First-principles data

compound & space group & case & functional & remark & result \\
\hline
RbCaSb & P4/nmm, tetragonal & - & r²SCAN+rVV10 with independent particles and r²SCAN+rVV10's gap, where absorption reaches 1 per μm & by direct transitions alone, 0.12 eV above the indirect gap & threshold energy hν for an absorption coefficient of 1 per micron 2.19 eV \\
LiAlC & F-43m, cubic & - & r²SCAN with independent particles and HSE06's gap, where absorption reaches 1 per μm & by direct transitions alone, 2.86 eV above the indirect gap & threshold energy hν for an absorption coefficient of 1 per micron 4.40 eV \\
K2TiO3 & Cmcm & - & an independent-particle absorption spectrum (r²SCAN, shifted to HSE06's gap) & - & threshold energy hν for an absorption coefficient of 1 per micron 5.23 eV; ε_∞ (IPA) 3.18; Abbe value 36.3; spread in the absorption edge across light polarizations 0.92 eV; optical absorption coefficient α at 240 nm 0.00 per μm; calculated optical absorption edge minus bandgap 0.03 eV \\
RbInZrBr6 & R3 & - & r²SCAN+rVV10 with independent particles and HSE06's gap, where absorption reaches 1 per μm & by direct transitions alone, 0.18 eV above the indirect gap & threshold energy hν for an absorption coefficient of 1 per micron 3.40 eV \\
InI & Pm-3m, cubic & - & r²SCAN+rVV10 with independent particles and HSE06's gap, where absorption reaches 1 per μm & by direct transitions alone, 0.44 eV above the indirect gap & threshold energy hν for an absorption coefficient of 1 per micron 1.61 eV \\
BaP2 & P2_1/c, monoclinic & - & r²SCAN+rVV10 with independent particles and HSE06's gap, where absorption reaches 1 per μm & 0.38 eV above the gap & threshold energy hν for an absorption coefficient of 1 per micron 1.51 eV \\
FeOCl-type TiNBr & - & - & an independent-particle absorption spectrum (r²SCAN+D4, shifted to HSE06's gap) & - & threshold energy hν for an absorption coefficient of 1 per micron 1.60 eV; ε_∞ (IPA) 7.10; spread in the absorption edge across light polarizations 1.44 eV; optical absorption coefficient α at 1550 nm 0.00 per μm; calculated optical absorption edge minus bandgap 0.00 eV \\
K3Ag3N2 & R-3m & - & an independent-particle absorption spectrum (r²SCAN, shifted to HSE06's gap) & - & threshold energy hν for an absorption coefficient of 1 per micron 1.76 eV; ε_∞ (IPA) 6.31; spread in the absorption edge across light polarizations 0.87 eV; calculated optical absorption edge minus bandgap 0.02 eV \\
LiBa2Mg2N3 & P6_3/mmc, hexagonal & gap: HSE06, wavelength: 589, thickness: 50 & r²SCAN with independent particles and HSE06's gap, where absorption reaches 1 per μm & - & threshold energy hν for an absorption coefficient of 1 per micron 2.01 eV \\
antifluorite Li2S & Fm-3m & gap: HSE06, wavelength: 589, thickness: 500 & r²SCAN with independent particles and HSE06's gap, where absorption reaches 1 per μm & by direct transitions alone, 1.02 eV above the indirect gap & threshold energy hν for an absorption coefficient of 1 per micron 5.36 eV \\
thiogallate-type CdAl2Se4 & - & - & r²SCAN with independent particles and HSE06's gap, where absorption reaches 1 per μm & - & threshold energy hν for an absorption coefficient of 1 per micron 3.12 eV \\
Sr3SnTe4 & Fmm2, orthorhombic & - & r²SCAN+rVV10 with independent particles and HSE06's gap, where absorption reaches 1 per μm & by direct transitions alone, 0.04 eV above the indirect gap & threshold energy hν for an absorption coefficient of 1 per micron 1.68 eV \\
BiSF & P4/nmm, tetragonal & - & r²SCAN+rVV10 with independent particles and r²SCAN+rVV10's gap, where absorption reaches 1 per μm & - & threshold energy hν for an absorption coefficient of 1 per micron 2.33 eV \\
Ba3CaMoO7 & P2_1, monoclinic & - & r²SCAN with independent particles and HSE06's gap, where absorption reaches 1 per μm & - & threshold energy hν for an absorption coefficient of 1 per micron 3.69 eV \\
KCuS & P6_3/mmc, hexagonal & - & r²SCAN+rVV10 with independent particles and HSE06's gap, where absorption reaches 1 per μm & - & threshold energy hν for an absorption coefficient of 1 per micron 1.74 eV \\
KLi2As & Fm-3m, cubic & gap: HSE06, wavelength: 589, thickness: 500 & PBE with independent particles and HSE06's gap, where absorption reaches 1 per μm & - & threshold energy hν for an absorption coefficient of 1 per micron 2.27 eV \\